Calculated properties

ordered CdSe0.375Te0.625 [P3m1, #156]
functional: hybrid DFT (HSE06)
remark: doubtful: it includes the strain energy of another functional's geometry
energy of formation: -0.63 eV/atom

ZnCdAl2As2O2 [P21, #4]
functional: r2SCAN+rVV10
energy of formation: -1.13 eV/atom